DFT results

crystal & case & method & remark & barrier height to the tetragonal (t) phase [meV per formula unit] \\
\hline
vacancy-compensated Sr-doped Pca2₁ Hf0.5Zr0.5O2, Sr on 6.25% of cation sites and vacancies on 3.12% of O sites & Hf15Zr15Sr2O62 SQS (one configuration), (001) film strained biaxially by -2%, collective polarization reversal, o-t-o path & HSE06 on r²SCAN+rVV10 geometries & not checked against measurements; the tetragonal structure is distorted; the reversed state isn't stable & 32.1 \\